First-principles data

1. AgAu$_{2}$In$_{2}$Ni (space group P$\bar{4}$m2, No. 115): HSE06 (remark: doubtful: the cell is unstable against strain in DFT) C11 80.25 GPa, C12 89.83 GPa, C13 77.54 GPa, C33 121.7 GPa, C44 22.95 GPa